First-principles data

A V(Se)⁰ center (next to 3 Ni) in a sheet of iridium nickel selenide (IrNi3Se8) (36-site supercell) was studied in HISS, where its electronic density of states near the Fermi level (within about 0.4 eV) equals 0.282 states/eV per atom.

The (1 1 0) surface plane of Co-Sn compound CoSn4 in I4_1/acd (8.7 Å thick layer) was studied in HSE12, where its WF equals 4.27 eV.

H substituting for O (next to 2 Zr) in Pb2ZrTiO6 in Cm (1 in 18) was studied in hybrid DFT (HSE06) (remark: doubtful: the cell isn't fully relaxed), where its substitution energy E_sub equals 4.41 eV.

Within hybrid DFT (HSE06), a Ga(Ni) center in palladium nickel germanide (PdNiGe) in P4/nmm (dopant: Ga, 12.5%) is found to have an electronic density of states near the Fermi level (within about 0.4 eV) of 0.313 states/eV per atom.